Simulation summary

1. the gas-phase dissociative electron attachment e⁻ + PGMEA → CH3OCH2C(CH3)OC(O)CH3 + H⁻, parent molecule: 1-methoxy-2-propyl acetate: B2GP-PLYP-D3(BJ)//ωB97X-D3(BJ) (remark: not checked against measurements) thermochemical threshold energy at 0 K 3.60 eV
2. reaction W(CO)4(PH3)(g) + e⁻ → W(CO)4⁻(g) + PH3⁺(g) + e⁻: PBE0-D3(BJ)//ωB97X-D3(BJ) (remark: not checked against measurements) thermochemical threshold energy at 0 K 9.37 eV